r2SCAN+U gives weberite-type AlNiAg₂F₇ an elastic constant C11 of 143 GPa, an elastic constant C12 of 72.7 GPa, an elastic constant C13 of 59.3 GPa, an elastic constant C22 of 136 GPa, an elastic constant C23 of 70.7 GPa and an elastic constant C33 of 112 GPa.
r²SCAN gives Sr2ZnGa4Ge3 (space group P-4m2) a width of the energy range where the principal components of Re ε differ in sign of 0.26 eV and an absorptive part ε2 of the interband dielectric function averaged from 800 to 2500 nm of 31.
r²SCAN predicts that Sc₆SiP₂Se₃ (space group C2/m) has an Im ε_inter at ħω = 0.5 eV of 2.1, an Im ε_inter at ħω = 0.75 eV of 2.4, an Im ε_inter at ħω = 1 eV of 3.0, an Im ε_inter at ħω = 1.25 eV of 6.8, an Im ε_inter at ħω = 1.5 eV of 7.7 and an Im ε_inter at ħω = 2 eV of 9.9.
r²SCAN predicts that CoRh intermetallic (space group P6̄m2) has a saturation magnetization of 1.27 T and a spin polarization at the Fermi level of -50 %.
r²SCAN gives Ru₂TaSn intermetallic (space group I4/mmm) a d ln μ/d ln V of the magnetic moment μ of 1.91 and a bulk modulus of elasticity of 235 GPa.
r2SCAN+rVV10 gives La3AuO (space group Pnma) an electronic density of states N(EF) with SO coupling of 0.59 per eV per atom.
r²SCAN predicts that Sc₅Ni₂Ru intermetallic (space group I4/mcm) has a nearest-neighbour spacing d(Ni–Ni) of 2.25 Å, a first-neighbor distance r(Sc–Ni) of 2.59 Å and a first-neighbor distance r(Sc–Ru) of 2.79 Å.
r2SCAN+rVV10 gives C₁₁H₁₀N₂O₄ (space group P1̄) an avg. Bader vol. (C) of 9.5 Å^3, an avg. Bader vol. (H) of 5.0 Å^3, an avg. Bader vol. (O) of 17.7 Å^3 and an avg. Bader vol. (N) of 13.9 Å^3.